crystal; symmetry; theory; result
BaInF5; C2/c; r²SCAN; "F 2p orbital occupancy per atom 5.7; band center ε_2p − E_VBM of occupied F states -1.04 eV"
EuCd2; Imma; r²SCAN; "logarithmic volume derivative of the magnetic moment 0.03; K 39.0 GPa"
PbIn2Br2Cl2; C2/m; r2SCAN + spin-orbit coupling; "SOC-induced valence-band spin splitting 0.00 meV; k-linear spin-splitting coefficient of the valence band 0.00 eV Å; energy separation of the spin-split conduction bands 0.00 meV; k-linear conduction-band spin-splitting coefficient 0.00 eV Å"
MgZnGa; Amm2; r²SCAN; "⟨q_Bader⟩(Mg) 1.57 e; ⟨q_Bader⟩(Zn) -0.32 e; ⟨q_Bader⟩(Ga) -1.25 e"
KCa2AtO6; R3; HSE; "calculated minimum vertical gap between the valence and conduction bands 3.03 eV; calculated E_gap with SO coupling 2.95 eV; calculated lowest direct energy gap with spin–orbit effects 3.08 eV"
Pr2Re3B6; C2/c; r²SCAN; "elastic constant C44 123 GPa; elastic constant C55 136 GPa; elastic constant C66 113 GPa; elastic constant C15 36.6 GPa; elastic constant C25 -6.4 GPa; elastic constant C35 0.7 GPa"
Zr3Co2Ru; P4/mmm; r²SCAN; "interband imaginary permittivity ε″ at 3 eV 20; interband imaginary permittivity ε″ at 5 eV 13"
Tl2Ge3Cl8; C2/m; r2SCAN+rVV10; ΔH_f -0.98 eV atom⁻¹